Simulation summary

[PBE] InTe (Fm-3m) (remark: without LO-TO splitting): maximum zone-center phonon frequency (no LO-TO splitting) = 77 cm^-1
[EAM (force field)] Ti-Cu-Al compound Ti2CuAl (P4/mmm) (remark: without LO-TO splitting): maximum zone-center phonon frequency (no LO-TO splitting) = 285 cm^-1
[rev-vdW-DF2] WMoSe3Te (P3m1), +0.8% biaxial strain in the (0001) plane (remark: without LO-TO splitting): maximum zone-center phonon frequency (no LO-TO splitting) = 334 cm^-1
[PET-OMat-S+D3(BJ) (machine-learned potential)] B6N5P (P-6m2) (remark: without LO-TO splitting): maximum zone-center phonon frequency (no LO-TO splitting) = 1764 cm^-1
[PBE] tantalum niobium carbide (TaNbC) (P-3m1), +1.5% biaxial strain in the (11-20) plane (remark: without LO-TO splitting): maximum zone-center phonon frequency (no LO-TO splitting) = 631 cm^-1
[PET-OMat-S (machine-learned potential)] AlB2-type HfB2, +1.5% uniaxial strain along [0001] (remark: without LO-TO splitting): maximum zone-center phonon frequency (no LO-TO splitting) = 801 cm^-1
[PET-OMat-S (machine-learned potential)] In2AlN2Sb (P3m1) (remark: without LO-TO splitting): maximum zone-center phonon frequency (no LO-TO splitting) = 705 cm^-1
[PET-MAD-S 1.6 (machine-learned potential)] tantalum selenide (TaSe2), 2D sheet (remark: without LO-TO splitting): maximum zone-center phonon frequency (no LO-TO splitting) = 262 cm^-1
[SevenNet-0 (machine-learned potential)] Co3Pd (Imm2) (remark: without LO-TO splitting): maximum zone-center phonon frequency (no LO-TO splitting) = 257 cm^-1
[PBEsol] gamma-P3N5 (remark: without LO-TO splitting): maximum zone-center phonon frequency (no LO-TO splitting) = 1164 cm^-1
[MACE-MPA-0+D3(BJ) (machine-learned potential)] cadmium zinc tin oxide (CdZnSn2O6) (R3) (remark: without LO-TO splitting): maximum zone-center phonon frequency (no LO-TO splitting) = 603 cm^-1
[SevenNet-l3i5 (machine-learned potential)] zinc gallium scandium oxide (Zn2GaSc3O8) (Cm) (remark: without LO-TO splitting): maximum zone-center phonon frequency (no LO-TO splitting) = 677 cm^-1